Computed values

InGaZnO4 in the amorphous state, O atom (bonded to 2 In, 1 Ga and 1 Zn; 3.91 Å from the defect) at an O vacancy holding one H (charge -1; as H on metal; the missing O was bonded to 1 In, 1 Ga and 1 Zn; nearest metals In at 1.8 Å, Zn at 1.9 Å, Ga at 2.1 Å, In at 2.7 Å and In at 3.5 Å) by r2SCAN (remark: not checked against measurements; a learned potential made the glass; it may ionize in a larger cell; metals trap two of the electrons, and in HSE06 such forms are almost never as stable as charge +1; without the cell's charged background, about 0.2 eV higher per unit of positive charge; with the core hole its sign may differ) -> initial-state O 1s binding-energy shift (relative to its element's mean in the defect-free film) 0.28 eV, initial-state O 1s binding-energy shift (relative to the same atom without the defect) -0.02 eV